Crystal	Symmetry	System	Method	Remark	Result
the aqueous equilibrium [WF6(OH)]⁻ ⇌ [WOF6]²⁻ + H⁺	-	-	ωB97M-V/SMD//B3LYP-D4 with no outer waters and a literature proton hydration energy	this method missed its lab check; the method's mean absolute error on like measurements is 4.1 log units	acid ionization constant (pK_a) at 25 °C -8.5; standard Gibbs free energy of reaction at 25 °C -48.6 kJ/mol
bare Cu(111)	-	reaction RuO4 → RuO3* + O* at a full inhibitor layer of aniline (bound by aniline → C6H6N* + ½ H2; 5.4 per nm²), less one molecule per cell,, 1.48 nm² cell, gas at 10 Pa	transition-state theory on rev-vdW-DF2//r2SCAN+rVV10	not checked against measurements; from a constrained structure, not a true saddle; the rate leaves out the wait in a deeper state, so may be far too fast; the top may be a constrained point on the way into the layer; with estimated vibrations	base-10 logarithm of the reverse rate coefficient in s⁻¹ at 250 °C -5.8; log10 of the reactive sticking coefficient at 250 °C -10.2
adsorbate-free Ru(0001)	-	reaction OMe* + H* → MeOH (ligand's removal by adsorbed hydrogen; following MeOH → OMe* + H*), 1.01 nm² cell	rev-vdW-DF2//r2SCAN+rVV10	not checked against measurements	activation energy 1.42 eV; barrier for the back reaction of the adsorbed products 0.75 eV; overall reaction barrier, maximum energy rise from any state to a subsequent state, including product desorption 1.42 eV
4-layer stack of H-MoTe2 in AbA BcB CbC AcA stacking	-	sites lettered from the bottom, anions in capitals	rev-vdW-DF2 with spin-orbit coupling	not checked against measurements	valence-band maximum (VBM) at Γ vs. vacuum above the slab -4.899 eV; fraction of the VBM probability density in layer 1 from the bottom 7 %; fraction of the VBM probability density in layer 2 from the bottom 43 %; fraction of the VBM probability density in layer 3 from the bottom 43 %; fraction of the VBM probability density in layer 4 from the bottom 7 %; conduction band edge at a fraction 0.60 of the path from Γ to K with respect to the vacuum level above the slab -4.095 eV
palladium monosilicide (PdSi)	#62	-	RPBE + defect scattering theory	not checked against measurements; this defect holds the excess only above a site fraction of about 5e-03 at 400 °C	Δρ_0 per at.% excess Si, Si_Pd antisite-compensated, dilute limit 33.8 μΩ cm
gas-phase dissociative ionization e⁻ + EtCpH → C6H7⁺ (SMILES [CH2]C1=CC=CC1) + CH3 + 2 e⁻	-	parent molecule: 1-ethylcyclopentadiene	r2SCAN-D4//ωB97X-D3(BJ)	-	minimum energy thermochemically required for the reaction at 0 K 9.54 eV
amorphous SiOₓ with x = 1.5 (modelled as Si44O66)	-	reaction Si-Si + HF → Si-F + H-Si of one molecule with one Si-Si bond, at one 2.32 Å bond picked as typical, with the attacked Si bonded to 3 O and 1 Si, and the leaving Si to 2 O and 2 Si at angles of 97°, 109° and 130° to the bond	r2SCAN+rVV10	this method missed its lab check on reaction energies; the glass is a bond-switching model	Δ_rE relative to the infinitely separated molecule and glass, negative if exoergic -0.64 eV
baddeleyite (zirconia)	-	Mn replacing Zr (Mn_Zr), in its lowest form at each charge	r2SCAN meta-GGA	not checked against measurements	(−1/−2) double acceptor level above the valence band 2.39 eV; pressure coefficient of ε(-1/-2) − E_V 26 meV/GPa; rate of change with pressure of E_C − E_T for the (-1/-2) level -25 meV/GPa
aqueous conversion of [Hf(C2H3O2)(OH)5]²⁻ (distorted pentagonal bipyramidal, singlet, ligand bound by 2 carboxyl O) to [Hf(C2H3O2)(OH)5]²⁻ (octahedral, singlet, ligand bound by 1 carboxyl O)	-	ligand, in any protonation state: acetate	PBE0-D3(BJ)/SMD//B3LYP-D4 with no outer waters	not checked against measurements	standard Gibbs free energy change at 25 °C -8.1 kJ/mol
gas-phase reaction SiEt4 + H2S → SiEt3(SH) + C2H6	-	-	r2SCAN-D4//PBE0-D3(BJ)	not checked against measurements	enthalpy change of the reaction at 298 K -75.3 kJ/mol
gaseous hexane	-	C atom (bonded to 2 H and 2 C; the lower in binding energy of 2 such; one of 2 alike), isolated molecule	RPBE ΔSCF on r2SCAN+rVV10 geometries	-	C 1s core-electron binding energy (CEBE) relative to vacuum after calibration to a single measured line 290.22 eV; ΔBE(C 1s) vs. gas-phase CH₄ (reference C bonded to 4 H) -0.62 eV
clean molybdenum (110) surface	-	reaction pyrrole → NC4H4* + H* (by N-H scission), 1.12 nm² cell	RPBE//r2SCAN+rVV10	not checked against measurements	energy change from isolated reactants to adsorbed products, surface annealed -1.28 eV